{"compound": "Al3Zr", "space_group": "I4/mmm", "system": "0.2 at.% excess Zr, D023 structure", "method": "PBEsol + dilute-defect thermodynamics", "remark": "the same calculation in r2SCAN missed its lab check on diffusion in compounds; a lower path may exist", "total effective activation energy Q for diffusion perpendicular to the c axis by the Al antisite/vacancy defect pair at 300 °C, sum of formation and migration terms [eV]": 9.47, "Q2V,eff (⟂ c, 300 °C), E_f,2V + Em,2V [eV]": 6.02}